DFT results

| compound | system | method | remark | standard Gibbs free energy change at 25 °C [kJ/mol] |
|---|---|---|---|---|
| the aqueous conversion of [Mn(HO2)(OH)(H2O)4] (octahedral, sextet, ligand bound by 1 O, protonated at O) to [Mn(HO2)(OH)(H2O)3] (trigonal bipyramidal, sextet, ligand bound by 1 O, protonated at O) | balanced by liquid water; ligand, in any protonation state: peroxide | ωB97M-V/SMD//B3LYP-D4 with no outer waters | not checked against measurements | -7.0 |
| the aqueous conversion of [Zn(NO3)(H2O)5]⁺ (octahedral, singlet, ligand bound by 1 O) to [Zn(NO3)(H2O)4]⁺ (octahedral, singlet, ligand bound by 2 O) | balanced by liquid water; ligand, in any protonation state: nitrate | ωB97M-V/SMD//B3LYP-D4 with no outer waters | not checked against measurements | -5.2 |
| aqueous conversion of [Ca(NH2OH)(H2O)7]²⁺ (square antiprismatic, singlet, ligand bound by 1 O on N, protonated at amine N) to [Ca(NH2OH)(H2O)6]²⁺ (capped trigonal prismatic, singlet, ligand bound by 1 O on N, protonated at amine N) | balanced by liquid water; ligand, in any protonation state: hydroxylamine | LC-ωPBE-D3(BJ)/SMD//B3LYP-D4 with no outer waters | not checked against measurements | -7.9 |
| aqueous conversion of [Fe(CN)(H2O)5]²⁺ (octahedral, sextet, ligand bound by 1 C) to [Fe(HCN)(OH)(H2O)5]²⁺ (pentagonal bipyramidal, sextet, ligand bound by 1 N, protonated at C) | balanced by liquid water; ligand, in any protonation state: cyanide | PBE0-D3(BJ)/SMD//B3LYP-D4 with no outer waters | not checked against measurements | 22.1 |
| aqueous conversion of [Cu(NO3)(OH)(H2O)3] (square pyramidal, doublet, ligand bound by 1 O) to [Cu(NO3)(OH)(H2O)2] (square planar, doublet, ligand bound by 1 O) | balanced by liquid water; ligand, in any protonation state: nitrate | ωB97M-V/SMD//B3LYP-D4 with no outer waters | not checked against measurements | 4.6 |
| aqueous conversion of [Ni(C6H4O2)2(H2O)2]²⁻ (octahedral, triplet, ligand bound by 4 phenolic O) to [Ni(C6H4O2)2]²⁻ (tetrahedral, triplet, ligand bound by 4 phenolic O) | balanced by liquid water; ligand, in any protonation state: catecholate | r2SCAN-D4/SMD//B3LYP-D4 with no outer waters | not checked against measurements | 3.8 |
| the aqueous conversion of [La(OH)2(H2O)5]⁺ (distorted pentagonal bipyramidal, singlet) to [La(OH)2(H2O)3]⁺ (square pyramidal, singlet) | balanced by liquid water | LC-ωPBE-D3(BJ)/SMD//B3LYP-D4 with no outer waters | not checked against measurements | -17.5 |
| aqueous conversion of [Au(C2O4)(H2O)]⁻ (linear, singlet, ligand bound by 1 carboxyl O) to [Au(C2HO4)(OH)]⁻ (linear, singlet, ligand bound by 1 carboxyl O, protonated at carboxyl O) | balanced by liquid water; ligand, in any protonation state: oxalate | LC-ωPBE-D3(BJ)/SMD//B3LYP-D4 with no outer waters | not checked against measurements | 4.8 |
| the aqueous conversion of [TiO(C2H3O2)(H2O)4]⁺ (distorted pentagonal bipyramidal, singlet, ligand bound by 2 carboxyl O) to [TiO(C2H4O2)(OH)(H2O)3]⁺ (octahedral, singlet, ligand bound by 1 carboxyl O, protonated at carboxyl O) | balanced by liquid water; ligand, in any protonation state: acetate | PBE0-D3(BJ)/SMD//B3LYP-D4 with no outer waters | not checked against measurements | 0.4 |
| the aqueous conversion of [Ru(P2O7)(H2O)4]⁻ (octahedral, doublet, ligand bound by 2 phosphoryl O) to [Ru(H2P2O7)(OH)2(H2O)2]⁻ (octahedral, doublet, ligand bound by 2 phosphoryl O, protonated at phosphoryl O ×2) | balanced by liquid water; ligand, in any protonation state: pyrophosphate | ωB97M-V/SMD//B3LYP-D4 with no outer waters | not checked against measurements | 2.4 |
| aqueous conversion of [Zn(C7H6N2)(OH)(H2O)2]⁺ (tetrahedral, singlet, ligand bound by 1 ring N, protonated at ring N) to [Zn(C7H5N2)(H2O)5]⁺ (octahedral, singlet, ligand bound by 1 ring N) | balanced by liquid water; ligand, in any protonation state: benzimidazole | r2SCAN-D4/SMD//B3LYP-D4 with no outer waters | not checked against measurements | 15.0 |
| the aqueous conversion of [Co(OH)(H2O)5]⁺ (octahedral, quartet) to [Co(OH)(H2O)4]⁺ (trigonal bipyramidal, quartet) | balanced by liquid water | PBE0-D3(BJ)/SMD//B3LYP-D4 with no outer waters | not checked against measurements | 0.6 |
| the aqueous conversion of [InI(H2O)5]²⁺ (octahedral, singlet) to [InI(H2O)6]²⁺ (pentagonal bipyramidal, singlet) | balanced by liquid water | ωB97M-V/SMD//B3LYP-D4 with 12 explicit outer waters and a learned potential's vibrations | not checked against measurements; unsure by about 10 kJ/mol | 12.0 |
| aqueous conversion of [WO3(OH)]⁻ (tetrahedral, singlet) to [WO2(OH)3(H2O)]⁻ (octahedral, singlet) | atom balance closed with H2O(liq) | ωB97M-V/SMD//B3LYP-D4 with 12 explicit outer waters and a learned potential's vibrations | not checked against measurements; unsure by about 10 kJ/mol | 12.0 |
| aqueous conversion of [Ba(C2H6O7P2)(H2O)6] (distorted capped square antiprismatic, singlet, ligand bound by 1 alcohol OH and 2 phosphoryl O, protonated at coordinated alcohol O and phosphoryl O ×2) to [Ba(C2H6O7P2)(H2O)5] (dodecahedral, singlet, ligand bound by 1 alcohol OH and 2 phosphoryl O, protonated at coordinated alcohol O and phosphoryl O ×2) | balanced by liquid water; ligand, in any protonation state: 1-hydroxyethane-1,1-diphosphonate | PBE0-D3(BJ)/SMD//B3LYP-D4 with no outer waters | not checked against measurements | -3.7 |
| aqueous conversion of [VO(O2)(OH)(H2O)3] (distorted pentagonal bipyramidal, singlet, ligand bound by 2 O) to [VO(O2)(OH)(H2O)2] (trigonal prismatic, singlet, ligand bound by 2 O) | balanced by liquid water; ligand, in any protonation state: peroxide | ωB97M-V/SMD//B3LYP-D4 with no outer waters | not checked against measurements | -20.4 |
| aqueous conversion of [YF3(OH)(H2O)2]⁻ (distorted octahedral, singlet) to [YF3(OH)(H2O)3]⁻ (capped trigonal prismatic, singlet) | atom balance closed with H2O(liq) | r2SCAN-D4/SMD//B3LYP-D4 with no outer waters | not checked against measurements | 16.3 |
| aqueous conversion of [Si(C3H2O4)(OH)3]⁻ (trigonal bipyramidal, singlet, ligand bound by 2 carboxyl O) to [Si(C3H2O4)(OH)3]⁻ (tetrahedral, singlet, ligand bound by 1 carboxyl O) | ligand, in any protonation state: malonate | ωB97M-V/SMD//B3LYP-D4 with 12 explicit outer waters and a learned potential's vibrations | not checked against measurements; unsure by about 10 kJ/mol | 24.0 |
| aqueous conversion of [Ce(OH)3(H2O)3] (distorted octahedral, doublet) to [Ce(OH)3(H2O)] (tetrahedral, doublet) | atom balance closed with H2O(liq) | ωB97M-V/SMD//B3LYP-D4 with no outer waters | not checked against measurements | 4.3 |
| aqueous conversion of [Ag(NH2OH)2(H2O)]⁺ (T-shaped, singlet, ligand bound by 2 amine N, protonated at O on N ×2) to [Ag(NH2OH)2]⁺ (linear, singlet, ligand bound by 2 amine N, protonated at O on N ×2) | balanced by liquid water; ligand, in any protonation state: hydroxylamine | r2SCAN-D4/SMD//B3LYP-D4 with no outer waters | not checked against measurements | 3.2 |
| the aqueous conversion of [CoCl4(OH)]²⁻ (trigonal bipyramidal, quintet) to [CoCl4(OH)(H2O)]²⁻ (octahedral, quintet) | balanced by liquid water | ωB97M-V/SMD//B3LYP-D4 with 12 explicit outer waters and a learned potential's vibrations | not checked against measurements; unsure by about 10 kJ/mol | 20.0 |
| aqueous conversion of [Hg(C2H3O2)(H2O)3]⁺ (roughly trigonal bipyramidal, singlet, ligand bound by 2 carboxyl O) to [Hg(C2H3O2)(H2O)5]⁺ (octahedral, singlet, ligand bound by 1 carboxyl O) | balanced by liquid water; ligand, in any protonation state: acetate | PBE0-D3(BJ)/SMD//B3LYP-D4 with no outer waters | not checked against measurements | 12.7 |
| the aqueous conversion of [In(NH3)3(H2O)3]³⁺ (octahedral, singlet) to [In(NH3)3(H2O)2]³⁺ (trigonal bipyramidal, singlet) | balanced by liquid water | LC-ωPBE-D3(BJ)/SMD//B3LYP-D4 with no outer waters | not checked against measurements | 15.4 |
| aqueous conversion of [Ce(C3H2O4)(OH)(H2O)6] (square antiprismatic, doublet, ligand bound by 1 carboxyl O) to [Ce(C3H2O4)(OH)(H2O)4] (capped octahedral, doublet, ligand bound by 2 carboxyl O) | balanced by liquid water; ligand, in any protonation state: malonate | ωB97M-V/SMD//B3LYP-D4 with 12 explicit outer waters and a learned potential's vibrations | not checked against measurements; unsure by about 10 kJ/mol | 31.0 |
| aqueous conversion of [Si(C2HO4)(OH)3(H2O)] (trigonal bipyramidal, singlet, ligand bound by 1 carboxyl O, protonated at carboxyl O) to [Si(C2O4)(OH)2(H2O)2] (octahedral, singlet, ligand bound by 2 carboxyl O) | balanced by liquid water; ligand, in any protonation state: oxalate | ωB97M-V/SMD//B3LYP-D4 with no outer waters | not checked against measurements | 12.8 |
| aqueous conversion of [HfF3(H2O)5]⁺ (dodecahedral, singlet) to [HfF3(H2O)3]⁺ (octahedral, singlet) | atom balance closed with H2O(liq) | PBE0-D3(BJ)/SMD//B3LYP-D4 with no outer waters | not checked against measurements; a structure keeps a stray imaginary mode | -12.1 |
| the aqueous conversion of [Cu(C3H2O4)2(H2O)]³⁻ (T-shaped, singlet, ligand bound by 2 carboxyl O) to [Cu(C3H2O4)2]³⁻ (tetrahedral, singlet, ligand bound by 4 carboxyl O) | balanced by liquid water; ligand, in any protonation state: malonate | LC-ωPBE-D3(BJ)/SMD//B3LYP-D4 with no outer waters | not checked against measurements | -6.9 |
| the aqueous conversion of [RuF2(H2O)4]²⁺ (octahedral, triplet) to [RuF2(H2O)4]²⁺ (octahedral, singlet) | - | LC-ωPBE-D3(BJ)/SMD//B3LYP-D4 with no outer waters | not checked against measurements | 106.1 |
| aqueous conversion of [Ce(SO4)(H2O)7]⁺ (dodecahedral, doublet, ligand bound by 1 sulfuryl O) to [Ce(SO4)(H2O)8]⁺ (capped square antiprismatic, doublet, ligand bound by 1 sulfuryl O) | balanced by liquid water; ligand, in any protonation state: sulfate | ωB97M-V/SMD//B3LYP-D4 with 12 explicit outer waters and a learned potential's vibrations | not checked against measurements; unsure by about 10 kJ/mol | 3.0 |
| aqueous conversion of [Hg(C3H4N2)(OH)(H2O)]⁺ (T-shaped, singlet, ligand bound by 1 ring N, protonated at ring N) to [Hg(C3H4N2)(OH)]⁺ (linear, singlet, ligand bound by 1 ring N, protonated at ring N) | balanced by liquid water; ligand, in any protonation state: pyrazole | LC-ωPBE-D3(BJ)/SMD//B3LYP-D4 with no outer waters | not checked against measurements | -7.0 |
| aqueous conversion of [Ga(CH3N5)(OH)2(H2O)3]⁺ (octahedral, singlet, ligand bound by 1 ring N, protonated at ring N) to [Ga(CH3N5)(OH)2(H2O)2]⁺ (trigonal bipyramidal, singlet, ligand bound by 1 ring N, protonated at ring N) | balanced by liquid water; ligand, in any protonation state: 5-aminotetrazolate | PBE0-D3(BJ)/SMD//B3LYP-D4 with no outer waters | not checked against measurements | -16.3 |
| aqueous conversion of [La(NH3)(H2O)7]³⁺ (square antiprismatic, singlet) to [La(NH3)(H2O)8]³⁺ (tricapped trigonal prismatic, singlet) | atom balance closed with H2O(liq) | PBE0-D3(BJ)/SMD//B3LYP-D4 with no outer waters | not checked against measurements | 7.4 |